Simulation summary

hexagonal BaCoO3 | r2SCAN+U | heat of formation: -1.96 eV/atom
ScZrAu4 (P4/mmm) | r2SCAN meta-GGA | heat of formation: -0.76 eV/atom